Task: estimate the r2SCAN+rVV10 result for the reaction C5H14NSi* + H2O → SiMe3(NMe2) + OH* at a full inhibitor layer of (dimethylamino)trimethylsilane (bound by SiMe3(NMe2) → SiC5H14N* + ½ H2; 2.0 per nm²) on bare tungsten(110) (1.48 nm² cell).
Answer: Bader charge of the reacting C atom at the transition state -1.25 e, Bader charge of the reacting N atom at the transition state -1.43 e, Bader charge of the reacting O atom at the transition state -1.21 e and Bader charge of the reacting H atom at the transition state 0.48 e